| Compound | Space group | Theory | Calculated E_gap [eV] |
|---|---|---|---|
| CsNa2Pb2F7 | I4/mmm, tetragonal | HSE06 | 4.33 |
| LiSc4Mg5 | P4/mmm, tetragonal | PBE | 0.00 |
| Sr2AsI | R-3m | HSE06 | 2.18 |
| CeMnSi2 | Cmcm, orthorhombic | r2SCAN | 0.00 |